Calculated properties

Ta2V4Ge3C3 (C2/c); r2SCAN meta-GGA; plasma frequency: 3.42 eV; rms Fermi velocity: 3.36 ×10⁵ m/s; resistivity times mean free path: 15.9 ×10⁻¹⁶ Ω m²; lowest plasma frequency: 2.88 eV; highest plasma frequency: 3.67 eV; resistivity times mean free path along best axis: 13.9 ×10⁻¹⁶ Ω m²
Pd2CuZn (P4/mmm); r2SCAN meta-GGA; mean Bader charge (Pd): -0.36 e; mean Bader charge (Cu): 0.21 e; mean Bader charge (Zn): 0.51 e